Simulation summary

SiHI* → SiH* + I* on the Si-terminated C54-TiSi2(111) surface | rev-vdW-DF2 (remark: not checked against measurements) | reaction energy (each species adsorbed separately) -0.12 eV
hydrogen-passivated silicon (001) surface with 2×1 periodicity, reaction Cl(g) + H* → HCl(g) (abstraction by a radical) at a surface Si atom, surface supercell of 2.36 nm² | r²SCAN+rVV10 (remark: not checked against measurements; the path is probably at a poor site) | reaction energy (from the separated reactants to the separated products) -1.10 eV | reaction energy (from the separated reactants to the adsorbed products, before desorption) -1.32 eV | desorption energy of the gaseous product 0.22 eV
Mo(NH)I3* → MoI3* + NH* on the Mo/N-terminated β-Mo2N(001) surface | r²SCAN+rVV10//rev-vdW-DF2 (remark: this method puts whole depositions too far uphill; the program warned about an electronic state) | reaction energy (each species adsorbed separately) 0.44 eV
BPSG with an atomic ratio B:P:Si = 3:2:14 (modeled as Si28B6P4O75), reaction Si-O + H2O → Si-OH + H-O of one molecule with one Si-O bond, minimum over the sampled bonds of this type | rev-vdW-DF2 on r²SCAN+rVV10 geometries (remark: the same calculation in r2SCAN+rVV10 missed its lab check on reaction energies; the glass is a bond-switching model) | reaction energy (from the free gas and the empty glass, negative if favourable) -0.47 eV
reaction Rh(hfac)(CO)2* + O* → Rh(CF3C(O)CC(CF3)O)(CO)2* + OH* on Rh(111), hfac: hexafluoroacetylacetonate | r²SCAN+rVV10//rev-vdW-DF2 (remark: this method puts whole depositions too far uphill; the slab's lower magnetic state isn't used) | reaction energy (each species adsorbed separately) 0.58 eV
I transfer from adsorbed cyclo[CH(SiI)CHCHCHCH] to the Si-terminated IrSi(011) surface (indexed with b < a < c) to form adsorbed cyclo[CH(Si)CHCHCHCH] | rev-vdW-DF2 (remark: not checked against measurements) | reaction energy (each species adsorbed separately) 0.22 eV
elementary step *BN → *B + *N on the Al/Ni-terminated (110) surface of NiAl | RPBE//rev-vdW-DF2 (remark: not checked against measurements) | reaction energy (each species adsorbed separately) 0.83 eV
hydroxylated α-Al2O3(0001), with 15.3 bridging OH per nm², reaction O-H* + O-AlCl2* → (O)2AlCl* + HCl (later ligand exchange; following O-H* + AlCl3 → O-AlCl2* + HCl; the grafted Al is bonded to one O and two OH of the surface), 1.37 nm² cell | RPBE//r²SCAN+rVV10 (remark: not checked against measurements) | reaction energy (to the separated products) 0.33 eV | reaction energy (to the separated products, at the best site found) 0.27 eV | reaction energy (to the adsorbed products, before desorption) 0.35 eV | desorption energy of the gaseous product -0.03 eV
the reaction AlH2(EtCp)* → AlH(EtCp)* + H* on Al-terminated RuAl(100) | rev-vdW-DF2 (remark: this method puts whole depositions too far uphill) | reaction energy (each species adsorbed separately) 0.77 eV
the reaction Si(CH3)(N(CH3)2)* → SiN(CH3)2* + CH3* on Mo(110) | RPBE//rev-vdW-DF2 (remark: not checked against measurements) | reaction energy (each species adsorbed separately) -0.43 eV
the reaction CoCl2* + SiH3* → CoCl* + SiH3Cl* on Co/Si-terminated CoSi(100) | optB88-vdW//rev-vdW-DF2 (remark: this method puts whole depositions too far uphill) | reaction energy (each species adsorbed separately) 0.41 eV
surface reaction HF(ads) → F(ads) + H(ads) on W(110) | rev-vdW-DF2 (remark: not checked against measurements) | reaction energy (each species adsorbed separately) -1.61 eV